formula & system & method & remark & thermochemical onset at 0 K [eV] \\
\hline
the gas-phase dissociative ionization e⁻ + Hf(OMe)4(py) → Hf(OMe)4⁺ + pyridine + 2 e⁻ & py: pyridine & PBE0-D3(BJ)//ωB97X-D3(BJ) & not checked against measurements & 9.56 \\